First-principles data

According to r2SCAN+rVV10, the reaction H* → H(g) (desorption of a radical) at a surface In atom at the trench's edge on otherwise clean InAs(001) with the β2(2×4) reconstruction (with a bare neighbouring As atom, 2.96 nm² surface cell) has a length of the In-H bond before it breaks of 1.73 Å.